Calculations on the reaction H2* → 2 H* on Mo(110) precovered with 1.8 CH2CHCH2 per nm² (1.12 nm² cell) with harmonic transition-state theory on optB88-vdW//rev-vdW-DF2 (remark: the same calculation in rev-vdW-DF2 missed its lab check on clean surfaces' barriers) yield a log10 of the reverse rate constant in s⁻¹ at 300 °C, per site at unit coverages of 4.0 and a log10 of the reactive sticking coefficient at 300 °C, neglecting site blocking by the layer of 0.0.